Computed values

According to RPBE//rev-vdW-DF2, CH3NC* → CH2NC* + H* on Cu(111) (remark: not checked against measurements) has a ΔE of reaction with adsorbates at infinite separation of 0.85 eV.

At the transition-state theory on RPBE//r²SCAN+rVV10 level, the reaction SiH3* → SiH2* + H* (decomposition of an adsorbed fragment; the group's H moves to a surface Si atom that is bonded to its site, and its Si atom bonds to a surface Si atom that is bonded to its site) at neighbouring atoms of two dimers in one row (Si-SiH3 and Si-H) on otherwise unpassivated Si(001)-(2×1) (A = 2.36 nm² per surface cell) (remark: r2SCAN+rVV10 missed its lab check on barriers; a state with two lone dangling bonds may have a lower, spin-polarized form) shows a log10(k/s⁻¹) at 400 °C of 7.9, a log10(k/s⁻¹) at 600 °C of 8.8, a log10(k/s⁻¹) at 800 °C of 9.4 and a log10(k/s⁻¹) at 1000 °C of 9.8.

According to r²SCAN+rVV10, one NH3 molecule in SiO2 (amorphous, densified) (single-cell bottleneck in a ring containing 6 silicon and 6 oxygen atoms, center-to-nearest-atom distance 2.05 Å in the pristine glass, closest approach 1.70 Å between H and O, evaluated at the transition state) (remark: the glass is a bond-switching model; a lower path may be missing) has a net molecular charge (Bader) of -0.01 e, a r_max (longest bond in the molecule) of 1.022 Å, a largest shift in position of a host atom of 0.39 Å and an energy cost of deforming the glass of 2.02 eV.

At the HSE06 level, N-decorated O vacancy near the interface of amorphous Al2O3 on amorphous InGa3Zn2O8 (4.9 angstroms inside the InGa3Zn2O8 (amorphous) from interface 1) (remark: one site in one model; this method missed its lab check) shows a Fermi-contact term A_iso for N-14, atom of highest spin density, q = 0 of 28.9 MHz.

At the ωB97M-V//ωB97X-D3(BJ) level, the fragmentation pathway [Se(CF3)Cl]⁺ → Se(CF3) + [Cl]⁺ (gas phase) (remark: not checked against measurements) shows a dissociation energy (T = 0 K) of 5.94 eV.

At the B2GP-PLYP-D3(BJ)//ωB97X-D3(BJ) level, the gas-phase dissociative ionization e⁻ + MoMeCl2 → MoMeCl + Cl⁺ + 2 e⁻ (remark: not checked against measurements) shows a thermochemical reaction threshold ΔE(0 K) of 16.99 eV.

According to transition-state theory on HSE06-D3(BJ)//r²SCAN+rVV10, the reaction O-H* + MoO2Cl2 → O-MoO2Cl* + HCl at a full inhibitor layer of (dimethylamino)trimethylsilane (bound by SiMe3(NMe2) + H* → SiC3H9* + C2H7N; 2.5 per nm²) on amorphous Si2N2O surface model with NH2, OH and NH groups at respective areal densities of 1.7, 3.4 and 3.4 nm⁻² (1.18 nm² slab cell, gas phase at 10 Pa) (remark: not checked against measurements; its edge-sharing tetrahedra may be unusually reactive; one patch of a glass that a learned potential made; the slab has a lower form; with estimated vibrations) has a log10 of the net rate per site in s⁻¹ at 250 °C, ignoring competing reactions of -9.2, a log10 of the net rate per site in s⁻¹ at 400 °C, ignoring competing reactions of -7.5 and a log10 of the net rate per site in s⁻¹ at 550 °C, ignoring competing reactions of -6.3.

According to rev-vdW-DF2//r²SCAN+rVV10, AlCl3 on a suspended single layer of WSe2 (0.66 intact molecules per nm²) (remark: not checked against measurements; counts from the monomer, though the vapour can be largely dimers) has a ΔE_ads (negative means binding) of -0.69 eV.